Calculated properties

crystal & space group & method & remark & formation energy from the elements [eV atom⁻¹] \\
\hline
CsRbThPbS$_{4}$ & P2/m & MS0 & - & -1.50 \\
Si$_{2}$C$_{3}$ & I$\bar{4}$m2 & DFT (LDA) & doubtful: it includes the strain energy of another functional's geometry & 0.07 \\
In4Al3P7 & R3m & DFT-r2SCAN & - & -0.51 \\
TaNb$_{3}$As$_{4}$ & C2 & PET-OMat-S (machine-learned potential) & - & -0.63 \\
Ca$_{3}$SeTe$_{2}$ & Immm & vdW-DF3-opt2 & - & -1.83 \\
Al$_{2}$TeSe$_{4}$ & I4/m & DFT-PBEsol & - & -0.60 \\
ZnCdSn2P3As & P1 & DFT-HSE06 & doubtful: it includes the strain energy of another functional's geometry & -0.21 \\
Ti$_{2}$CB & P$\bar{3}$m1 & DFT-HSE06 & doubtful: it includes the strain energy of another functional's geometry & -0.71 \\
NbInGa & Cmcm & PET-OMAD-S (machine-learned potential) & - & -0.16 \\
Ba2TaSnO6 & P4/mmm & rSCAN & doubtful: it includes the strain energy of another functional's geometry & -2.84 \\
MgCdZn$_{2}$O$_{4}$ & P$\bar{4}$2m & DFT-PBEsol & - & -1.62 \\
NaK4NBr2 & R-3m & DFT-r2SCAN & - & -0.74 \\